First-principles data

Compound  Symmetry  Functional  Result
Zr$_{10}$Ga$_3$Bi$_3$  P-62m  r²SCAN  mean Bader atomic volume of zirconium 18.6 Å^3; mean Bader atomic volume of gallium 25.1 Å^3; mean Bader atomic volume of bismuth 30.4 Å^3
Ti4InC2  R-3m  r²SCAN  mean Bader atomic volume of titanium 11.7 Å^3; mean Bader atomic volume of indium 25.6 Å^3; mean Bader atomic volume of carbon 13.5 Å^3
Mg$_6$Pt$_5$Au  Cmmm  r²SCAN  mean Bader atomic volume of magnesium 5.2 Å^3; mean Bader atomic volume of platinum 26.4 Å^3; mean Bader atomic volume of gold 25.8 Å^3
Na$_6$O(AsO$_4$)I  F-43m  r²SCAN  mean Bader atomic volume of sodium 9.4 Å^3; mean Bader atomic volume of arsenic 8.1 Å^3; mean Bader atomic volume of oxygen 20.3 Å^3; mean Bader atomic volume of iodine 54.7 Å^3
Cu$_3$NiSe$_4$  I-42m  r²SCAN  mean Bader atomic volume of copper 14.2 Å^3; mean Bader atomic volume of nickel 13.4 Å^3; mean Bader atomic volume of selenium 25.8 Å^3
SrPd$_2$Ag$_4$  I4/mmm  r²SCAN  mean Bader atomic volume of strontium 17.6 Å^3; mean Bader atomic volume of palladium 19.1 Å^3; mean Bader atomic volume of silver 19.6 Å^3
CrMn2C  P21/m  r²SCAN  mean Bader atomic volume of chromium 10.5 Å^3; mean Bader atomic volume of manganese 10.8 Å^3; mean Bader atomic volume of carbon 9.9 Å^3
TaW$_4$Ir$_5$  P4/mmm  r²SCAN  mean Bader atomic volume of tantalum 12.8 Å^3; mean Bader atomic volume of tungsten 13.1 Å^3; mean Bader atomic volume of iridium 17.1 Å^3
TlVI$_3$  C2/c  r2SCAN+U+rVV10  mean Bader atomic volume of thallium 33.7 Å^3; mean Bader atomic volume of vanadium 13.1 Å^3; mean Bader atomic volume of iodine 43.5 Å^3
Rb$_2$SrPu$_2$O$_7$  Aem2  r2SCAN+U  mean Bader atomic volume of rubidium 26.2 Å^3; mean Bader atomic volume of strontium 16.9 Å^3; mean Bader atomic volume of plutonium 14.8 Å^3; mean Bader atomic volume of oxygen 15.5 Å^3
K$_4$MgZnSn$_2$  C2/m  r²SCAN  mean Bader atomic volume of potassium 26.4 Å^3; mean Bader atomic volume of magnesium 18.7 Å^3; mean Bader atomic volume of zinc 37.2 Å^3; mean Bader atomic volume of tin 67.4 Å^3
RhIr$_7$  Fm-3m  r²SCAN  mean Bader atomic volume of rhodium 12.7 Å^3; mean Bader atomic volume of iridium 14.4 Å^3